Simulation summary

We ran PBE on MgZnSSe (space group P3m1, No. 156) (under biaxial strain of +1% in the (0001) plane) and found that its relative change in the (0001) interplanar spacing is -0.681 %.
When ScInO3 (space group R3c, No. 161) (under biaxial strain of +1% in the (0001) plane) is calculated with PBEsol, the relative change in the (0001) interplanar spacing is -1.015 %.
When CsAg3O2 (space group P-3m1, No. 164) (under biaxial strain of -0.8% in the (0001) plane) is calculated with PBE, the relative change in the (0001) interplanar spacing is 0.697 %.
We ran PBEsol on Pb4SnSe5 (space group R-3m) (-1% biaxial strain in the (0001) plane) and found that its relative change in the (0001) interplanar spacing is 1.076 %.
We ran PBE on AlBN2 (space group R3m, No. 160) (under biaxial strain of -1% in the (0001) plane) and found that its relative change in the (0001) interplanar spacing is 0.287 %.
When ordered ZnS0.625Se0.375 (space group P3m1, No. 156) (under biaxial strain of +1% in the (0001) plane) is calculated with r2SCAN, the relative change in the (0001) interplanar spacing is -0.590 %.
We ran PBE on In2NAs (space group R3m, No. 160) (under biaxial strain of -3% in the (0001) plane) and found that its relative change in the (0001) interplanar spacing is 1.956 %.
We ran PBEsol on LuInGa2O6 (space group P-3m1, No. 164) (under biaxial strain of -2% in the (0001) plane) and found that its relative change in the (0001) interplanar spacing is 2.119 %.
When Sb2SSeTe (space group R3m, No. 160) (under biaxial strain of -0.75% in the (0001) plane) is calculated with PBE+D3(BJ), the relative change in the (0001) interplanar spacing is 0.820 %.
When 211 MAX phase V2AlC (under biaxial strain of +1% in the (0001) plane) is calculated with r2SCAN, the relative change in the (0001) interplanar spacing is -0.635 %.
We ran PBE on CdMgSSe (space group P3m1, No. 156) (under biaxial strain of -0.75% in the (0001) plane) and found that its relative change in the (0001) interplanar spacing is 0.655 %.
When In4Al3P3As4 (space group R3m, No. 160) (under biaxial strain of +0.5% in the (0001) plane) is calculated with PBEsol, the relative change in the (0001) interplanar spacing is -0.286 %.